* Zn5S3Te2 [C2], (100) surface, 17.8 Å film: DFT (r2SCAN) electron affinity (EA) 4.1 eV
* (110) ClCs surface [Pm-3m], 8.4 Å film: HSE06@PBE electron affinity (EA) 0.8 eV
* (100) orthorhombic N2SiZn surface, 13.1 Å film: HSE06@PBE electron affinity (EA) 3.0 eV
* Ga2InSe3 [Cm], nanosheet, 2 layers: r2SCAN+D3(BJ) (remark: doubtful) electron affinity (EA) 4.0 eV
* (100) AsGa3Sb2 surface [I-4m2], 10.6 Å film: hybrid DFT (HSE06) electron affinity (EA) 3.8 eV
* (11-20) CdHgS4Zn2 surface [P3m1], 6.0 Å film: HSE06@PBE electron affinity (EA) 3.9 eV
* Sb2SnTe4, nanosheet: PBE+D3 electron affinity (EA) 4.1 eV
* InGa2Al3Te6, neutral Te vacancy (next to 3 Al) in a sheet, 36-atom cell: DFT (LDA) (remark: doubtful) electron affinity (EA) 4.6 eV
* (100) C5Pb2Si3 surface [C2], 15.0 Å film: DFT-PBE electron affinity (EA) 3.1 eV
* (110) AlInN2 surface [I-42d], 10.0 Å film: DFT-PBEsol electron affinity (EA) 4.4 eV
* As2Se3, sulfur at the selenium position (site 3 of 3) in a sheet, 1 in 18: vdW-DF2 electron affinity (EA) 4.6 eV
* (001) B1 MgSe surface, 16.3 Å film: DFT (r2SCAN) electron affinity (EA) 3.0 eV
* (100) AlAs3GaIn surface [Imm2], 8.2 Å film: DFT-PBE electron affinity (EA) 4.0 eV
* Pb2SnS2Se [P3m1], (11-20) surface, 8.5 Å film: WC electron affinity (EA) 3.3 eV
* (110) Pb2SSe surface [P4/mmm], 6.0 Å film: HSE03 electron affinity (EA) 2.7 eV
* 4H diamond (C) [P63/mmc], (0001) surface, 12.4 Å film, hydrogen-capped: DFT (r2SCAN) electron affinity (EA) 0.4 eV
* Cl2NbS2 [C2/m], nanosheet, 1 layer: DFT-PBE electron affinity (EA) 4.0 eV
* (110) HfPtS2Se2 surface [Imm2], 15.8 Å film: DFT-PBE electron affinity (EA) 5.3 eV
* (11-20) CuPt-ordered AlInP2 surface [R3m], 12.1 Å film: r2SCAN+SOC electron affinity (EA) 4.1 eV
* (110) HfO4Si surface [F-43m], 11.7 Å film: DFT-PBEsol electron affinity (EA) 4.6 eV
* BN, neutral nitrogen vacancy in a sheet, under +1.6% of biaxial strain in its plane, 32-atom cell: DFT-PBEsol electron affinity (EA) 2.7 eV
* (010) As3Ga4Sb surface [Cm], 10.2 Å film: vdW-DF-cx electron affinity (EA) 3.8 eV
* MoSe4W [Pmma], nanosheet, 2 layers: DFT (LDA) electron affinity (EA) 4.1 eV
* (001) alpha-cristobalite O2Si surface [P41212], 7.1 Å film: HSEsol electron affinity (EA) 4.2 eV; vs measured: O2Si (amorphous): electron affinity 0.9 eV (298 K)